Calculated properties

[PET-MAD-S 1.6 (machine-learned potential)] Pb₂SnSSe₂ in P3̄m1, trigonal, (101̄0)-plane biaxial strain: -2%: volume per atom = 27 Å³ per atom